Calculated properties

Compound; Space group; Case; Theory; Remark; Result
Ta3VSe10; Cm; -; r²SCAN+rVV10; -; near-Fermi-level density of states (DOS, window half-width ≈ 0.4 eV) 0.456 states/eV per atom
Pb3SnRu2O9; P4/mmm; +2% biaxial strain parallel to (100); WC; -; "near-Fermi-level density of states (DOS, window half-width ≈ 0.4 eV) 0.436 states/eV per atom; electron spin polarization in an energy window around EF -11.60 %; maximum site-projected spin moment 1.035 Bohr magnetons"
Be12Ti; I4/mmm; -; PW91; -; near-Fermi-level density of states (DOS, window half-width ≈ 0.4 eV) 0.221 states/eV per atom
delta3-MoN; -; +2.25% axial strain in the [0001] direction; LDA; -; near-Fermi-level density of states (DOS, window half-width ≈ 0.4 eV) 0.436 states/eV per atom
Mn3PO7; R3m; -; r²SCAN; -; "near-Fermi-level density of states (DOS, window half-width ≈ 0.4 eV) 0.292 states/eV per atom; electron spin polarization in an energy window around EF 100 %; maximum site-projected spin moment 3.259 Bohr magnetons"
CdGeAs2; Amm2; +1% biaxial strain parallel to (001); GGA-PBE; -; "near-Fermi-level density of states (DOS, window half-width ≈ 0.4 eV) 0.297 states/eV per atom; strain-induced change in total energy 0.885 meV/atom; mean in-plane stress σ∥ (positive = tensile) 0.547 GPa"
Ta2VNb3C6; C2/m; -; GGA-PBEsol; -; near-Fermi-level density of states (DOS, window half-width ≈ 0.4 eV) 0.385 states/eV per atom
In3NAsSb; P3m1; -0.8% biaxial strain parallel to (0001); r²SCAN; -; "near-Fermi-level density of states (DOS, window half-width ≈ 0.4 eV) 0.126 states/eV per atom; strain-induced change in total energy 1.030 meV/atom; mean in-plane stress σ∥ (positive = tensile) -0.818 GPa"
WCr7N8; P3m1; at the lattice parameters of WMo7N8; GGA-PBE; doubtful; near-Fermi-level density of states (DOS, window half-width ≈ 0.4 eV) 0.765 states/eV per atom
Cr3SnN; R-3m; ε_biax = -3% in the (11-20) plane, all other strains zero; MS2; -; "near-Fermi-level density of states (DOS, window half-width ≈ 0.4 eV) 0.729 states/eV per atom; maximum site-projected spin moment 1.603 Bohr magnetons"
CuSeS; Pca21; +3% biaxial strain in the (001) plane, other dimensions held; GGA-PBE; -; "near-Fermi-level density of states (DOS, window half-width ≈ 0.4 eV) 0.586 states/eV per atom; strain-induced change in total energy 13.42 meV/atom; mean in-plane stress σ∥ (positive = tensile) 3.653 GPa"
Ta3CN2; Pmm2; -1.6% axial strain in the [100] direction; PW91; -; near-Fermi-level density of states (DOS, window half-width ≈ 0.4 eV) 0.238 states/eV per atom